Calculated properties

* HoAu<sub>3</sub> intermetallic (P6<sub>3</sub>/mmc): r2SCAN meta-GGA shear modulus μ 23 GPa, Young's modulus 64 GPa